Calculated properties

| Formula | Case | Method | Remark | Energy of the crystal that it was cut from relative to the bulk monoclinic (P21/c) phase [meV per cation] |
|---|---|---|---|---|
| c-ZrO₂ (111) slab in vacuum (Fm-3m, 5 cation layers) | with 1 HF taken up on each face per 45 Å² cell | r2SCAN+rVV10 | not checked against measurements | 138.1 |